DFT results

Within LDA, $\mathrm{Mg_{Ga}}$ in trigonal GaP (P3m1) (1 of 18 replaced) (remark: doubtful) is found to have a net spin moment of the cell of 0.000 μB and a largest spin moment on one atom of 0.000 μB.
A neutral In vacancy (site 2 of 2) in InS (R3m) (28-atom cell, S-rich) was studied in LDA (remark: doubtful: it includes the strain energy of another functional's geometry), where its defect formation energy equals 1.75 eV.
$\mathrm{H_{i}}^{0}$ in Si-II (32-atom supercell, referenced to the pure elements) was studied in PBEsol, where its defect formation energy equals 0.71 eV.
tetragonal Fe$_5$Rh$_4$Co (P4/m) was studied in MACE-MPA-0 (machine-learned potential), where its energy of formation equals -0.05 eV/atom.
Within PBE, a sheet of TiSnSe4 (P2/m) (1 layer) is found to have a work function of 5.64 eV.
Within PBEsol, the (001) orthorhombic MgSn$_2$O$_5$ surface (Cmcm) (t$_{film}$ = 15.3 Å) is found to have a theoretical band gap of 1.04 eV.
Within r2SCAN, MoO3 (Cmcm) is found to have a bulk modulus of 103 GPa.
monoclinic Bi$_2$Sb$_2$Se$_3$TeS$_2$ (Cm) was studied in PBE+D3(BJ), where its energy of formation equals -0.29 eV/atom.
the (11$\bar{2}$0) rhombohedral ScVNO surface (R3m) (t$_{film}$ = 4.5 Å) was studied in PBE (remark: doubtful), where its density of states within about 0.2 eV of the Fermi level equals 0.637 states/eV per atom.
the (11$\bar{2}$0) wurtzite AlP surface (t$_{film}$ = 13.5 Å) was studied in HSE06@PBE, where its electron affinity equals 3.71 eV.
Within r2SCAN, the (11$\bar{2}$0) trigonal SnGeSi$_4$ surface (P3m1) (slab thickness 4.0 Å, H-passivated) is found to have a theoretical smallest direct gap of 2.268 eV.
The (10-10) surface of 4H-ZnS (P63mc) (13.3 Å film) was studied in PBEsol+D3, where its electron affinity equals 4.15 eV. In the lab, ZnS (zincblende, F-43m) shows an electron affinity of 3.9 eV.